{"compound": "bare TiN(100)", "system": "full inhibitor layer of imidazole (bound by imidazole → C3H3N2* + ½ H2), 1.78 nm² cell, 3.9 molecules per nm²", "method": "r2SCAN+rVV10", "mean length of the N-Ti bonds to the surface [Å]": 2.26, "mean length of the C-Ti bonds to the surface [Å]": 2.59, "mean Bader charge of a molecule's largest adsorbed fragment [e]": -0.63, "change in the cell's dipole moment from the uninhibited surface (positive if its positive end points outward) [e Å]": -2.59}